Computed values

With r²SCAN, we obtain for Pb8Se3STe4 (space group I4/mmm) a formation energy of -0.55 eV/atom.
With PET-OMAD-S (machine-learned potential), we obtain for monoclinic WMo$_2$AlN$_4$ (space group Cm) (remark: doubtful: it relaxed to a cell whose proportions differ from the given one's by over 8%) a formation energy of -0.51 eV/atom.
With TPSS, we obtain for monoclinic Ti$_3$AlCrN$_5$ (space group Cm) (remark: doubtful: it includes the strain energy of another functional's geometry) a formation energy of -1.40 eV/atom.
With revPBE, we obtain for alpha-quartz SiO2 (space group P3221) (remark: doubtful: it includes the strain energy of another functional's geometry) a formation energy of -2.53 eV/atom. When it is measured, the formation enthalpy is -910.94 kJ/mol (alpha quartz).
Calculations on orthorhombic Al$_4$AsSb$_3$ (space group Amm2) with PBEsol+D3 (remark: doubtful: it includes the strain energy of another functional's geometry) yield a formation energy of -0.16 eV/atom.
With revPBE, we obtain for RuIr (space group P-6m2) (remark: doubtful: it includes the strain energy of another functional's geometry) a formation energy of -0.01 eV/atom.
With r²SCAN+D3(BJ), we obtain for Hf2Sn2S3Se5 (space group Pm) a formation energy of -1.03 eV/atom.
With r²SCAN, we obtain for tetragonal GeSc$_2$Te$_2$S$_2$ (space group I-4m2) (remark: doubtful: it includes the strain energy of another functional's geometry) a formation energy of -1.08 eV/atom.
With LDA, we obtain for orthorhombic Cu$_2$MnGeS$_4$ (space group Pmn2$_1$) (remark: doubtful: it includes the strain energy of another functional's geometry) a formation energy of -0.44 eV/atom.
Calculations on rhombohedral LuInScAlO$_6$ (space group R3) with LDA (remark: doubtful: it includes the strain energy of another functional's geometry) yield a formation energy of -3.19 eV/atom.
Calculations on Ni8GeSi7 (space group Pm) with PBE yield a formation energy of -0.47 eV/atom.
Calculations on ScGaIn2O6 (space group R3) with SevenNet-0 (machine-learned potential) yield a formation energy of -2.06 eV/atom.